Calculated properties

compound  space group  case  method  result
HfMo2N4W  P2/m, no. 10  biaxially strained by +0.5% in the (100) plane  GGA-PBE  distance from N to its farthest first-shell neighbor 2.260 Å; ε⊥ (normal to the (100) plane) -0.355 %
In3AlN4  Cm  +1.5% biaxial strain in the (001) plane  r²SCAN  distance from N to its farthest first-shell neighbor 2.230 Å; ε⊥ (normal to the (001) plane) -1.383 %